DFT results

PBEsol predicts that a (10-10) slab of Fe6Co5Ni (about 10 Å thick ({211} on the underlying cubic axes), with Ru for the outermost Fe) (remark: doubtful: the cells may differ in a second way, such as a distortion that only some of them made, so their differences needn't come from the stated change) has a net magnetic moment μ of 1.94 Bohr magnetons per atom.
HSE12 gives the (11-20) La2ZnVO6 surface in R-3 (11.1 Å film) a net magnetic moment μ of 0.10 Bohr magnetons per atom.
HSE06 predicts that EuCo2Si2 in I4/mmm has a net magnetic moment μ of 1.42 Bohr magnetons per atom.
r2SCAN+rVV10 predicts that LaCrOSe2 in C2/m has a net magnetic moment μ of 0.60 Bohr magnetons per atom.
BEEF-vdW gives the (110) Cs4CrTe4 surface in I-42m (21.2 Å film) a net magnetic moment μ of 0.22 Bohr magnetons per atom.
PBEsol+SOC predicts that CoSi in Pnma has a net magnetic moment μ of 0.09 Bohr magnetons per atom.
r2SCAN+rVV10 predicts that Ti5Mn4Co in P4/mmm (remark: doubtful) has a net magnetic moment μ of 0.29 Bohr magnetons per atom.
r2SCAN gives the (0001) hexagonal Ni3In surface (4.2 Å film) a net magnetic moment μ of 0.37 Bohr magnetons per atom.
HSE06 predicts that Nb3VO8 in Pm has a net magnetic moment μ of 0.25 Bohr magnetons per atom.
r2SCAN gives FePt2Ni2 in R3m a net magnetic moment μ of 1.04 Bohr magnetons per atom.
r2SCAN+D3(BJ)-ATM predicts that the (11-20) surface of BaOsF6 in R-3 (7.5 Å film) has a net magnetic moment μ of 0.25 Bohr magnetons per atom.
PBEsol predicts that CoPtCu2 in I-4m2 has a net magnetic moment μ of 0.51 Bohr magnetons per atom.
vdW-DF-C09 predicts that Co5Ag3 in Cmmm has a net magnetic moment μ of 1.04 Bohr magnetons per atom.
HSE06 gives the (10-10) Ba2RhNi2 surface in R-3m (3.7 Å film) (remark: doubtful: a label or description may not fit the structure that was computed) a net magnetic moment μ of 0.37 Bohr magnetons per atom.
PBEsol predicts that WCo5PtAl in Amm2 has a net magnetic moment μ of 0.39 Bohr magnetons per atom.
PBEsol gives a (100) slab of Ti2Pt2In (about 7 Å thick (on the ordered crystal's own axes), with Cu for the outermost Pt) a net magnetic moment μ of 0.06 Bohr magnetons per atom.
TM predicts that NdTlS2 in R-3m has a net magnetic moment μ of 0.75 Bohr magnetons per atom.
PBEsol predicts that Mn3IrSi in P2_13 has a net magnetic moment μ of 1.19 Bohr magnetons per atom.
PBEsol predicts that a two-dimensional crystal of VPdTe4 in Cm (1 layer) has a net magnetic moment μ of 0.00 Bohr magnetons per atom.
r2SCAN gives the (110) CoNi4 surface in I4/m (7.8 Å film) a net magnetic moment μ of 1.00 Bohr magnetons per atom.
PBEsol gives the (11-20) BaV2CoO8 surface in P-3 (7.7 Å film) a net magnetic moment μ of 0.19 Bohr magnetons per atom.
HSE06+D3(BJ) predicts that a two-dimensional crystal of CuV2F12 in P-1 (1 layer) has a net magnetic moment μ of 0.07 Bohr magnetons per atom.
r2SCAN predicts that the (010) wolframite-type NiWO4 surface (16.9 Å film) (remark: not the ground state) has a net magnetic moment μ of 0.33 Bohr magnetons per atom.
r2SCAN predicts that the (11-20) Y2Ni2Se surface in R-3m (7.8 Å film) has a net magnetic moment μ of 0.00 Bohr magnetons per atom.
PBEsol gives the (100) Ni8Cu3 surface in C2/m (7.5 Å film) a net magnetic moment μ of 0.43 Bohr magnetons per atom.
PBEsol gives the (100) ZrMnGe2 surface in P4/nmm (11.2 Å film) a net magnetic moment μ of 0.51 Bohr magnetons per atom.
PBEsol gives the (001) Ta2TiO6 surface in P4_2/mnm (13.3 Å film) a net magnetic moment μ of 0.04 Bohr magnetons per atom.
r2SCAN predicts that MnAuAg in I4mm has a net magnetic moment μ of 1.40 Bohr magnetons per atom.
r2SCAN+D3(BJ)-ATM gives the (100) K2RuCl4Br2 surface in I4/mmm (10.4 Å film) a net magnetic moment μ of 0.22 Bohr magnetons per atom.
r2SCAN+D3(BJ) predicts that a two-dimensional crystal of PbMn2I6 in C2/m (1 layer) has a net magnetic moment μ of 1.11 Bohr magnetons per atom.
PBEsol predicts that RhPt2Zn in I4/mmm has a net magnetic moment μ of 0.06 Bohr magnetons per atom.
r2SCAN gives Pt5Ni4Cu in P4/mmm a net magnetic moment μ of 0.55 Bohr magnetons per atom.